With DFT (r2SCAN), we obtain for LaNiIn [C2/m] a volume of 22.8 Å³/atom. Calculations on FeVMoO7 [P-1] with r2SCAN+U yield a mean electron mass of 7.30 m_e. Calculations on Ba5(O2)(PO4)3 [P63/m] with hybrid DFT (HSE06) yield a sizes of the largest moments within atomic spheres (O) of 0.30 μB. With r2SCAN+rVV10, we obtain for La8Sb3PTe4 [R-3m] an elastic constant (C11) of 103 GPa, an elastic constant (C12) of 31.8 GPa, an elastic constant (C13) of 47.3 GPa, an elastic constant (C33) of 84.9 GPa, an elastic constant (C44) of 50.5 GPa and an elastic constant (C14) of -22.2 GPa. With DFT (r2SCAN), we obtain for Y3Ga7Al2 [Cmmm] a bulk modulus of 77 GPa. Calculations on K2Pd3As [R-3m] with DFT (r2SCAN) yield a theoretical band gap of 0.00 eV. Calculations on Ti6GeN [R-3m] with DFT (r2SCAN) yield a volume of 15.2 Å³/atom. Calculations on K2Cr3Cl2F6 [P21/c] with r2SCAN+U yield a field gradient Vzz (K) of -0.34 ×10²¹ V/m², a field gradient's asymmetry (K) of 0.40, a quadrupole coupling size (K) of 0.502 MHz, a highest NQR line (K) of 0.258 MHz, a field gradient Vzz (Cl) of 4.85 ×10²¹ V/m² and a field gradient's asymmetry (Cl) of 0.80. Calculations on IrVI6 [P-31m] with r2SCAN+U+rVV10 yield a field gradient Vzz (V) of 6.12 ×10²¹ V/m², a field gradient's asymmetry (V) of 0.01, a quadrupole coupling size (V) of 7.70 MHz, a highest NQR line (V) of 1.65 MHz, a field gradient Vzz (I) of 58.0 ×10²¹ V/m² and a field gradient's asymmetry (I) of 0.96. Calculations on BaAgO2 [Cmcm] with DFT (r2SCAN) yield a volume of 18.1 Å³/atom. Calculations on Ca5PdIn4 [P4/mmm] with DFT (r2SCAN) yield a resistivity times mean free path along worst axis of 15.9 ×10⁻¹⁶ Ω m². With r2SCAN+rVV10, we obtain for Na8Sb2S [C2/m] a volume of 26.1 Å³/atom. With DFT (r2SCAN), we obtain for Ca5Mg2Ga [Pbam] a mean Bader charge (Ca) of 1.17 e, a mean Bader charge (Mg) of -1.71 e and a mean Bader charge (Ga) of -2.45 e. Calculations on TlInAl2Cl8 [R-3] with r2SCAN+rVV10 yield a mean Bader basin volume (Tl) of 32.2 Å³, a mean Bader basin volume (In) of 32.3 Å³, a mean Bader basin volume (Al) of 4.5 Å³ and a mean Bader basin volume (Cl) of 33.1 Å³. With DFT (r2SCAN), we obtain for NiCu4Zn4 [I4/mmm] a mean Bader basin volume (Ni) of 12.0 Å³, a mean Bader basin volume (Cu) of 12.1 Å³ and a mean Bader basin volume (Zn) of 12.4 Å³. With DFT (r2SCAN), we obtain for K2SnTe3O12 [R-3m] an energy of formation of -1.43 eV/atom.